aqueous species Co(C5H7O2)(H2O)4²⁺, octahedral, quintet, ligand bound by 2 carbonyl O; ligand, in any protonation state: acetylacetonate
functional: B3LYP-D4/C-PCM with 12 explicit outer waters
remark: a ligand is largely a radical, so the oxidation state is only formal
mean bond length from Co to the ligand's carbonyl O: 2.074 Å
mean Co–O(H2O) bond length: 2.115 Å
number of hydrogen bonds donated to outer-sphere water molecules: 8
no. of H-bonds accepted from outer H₂O: 3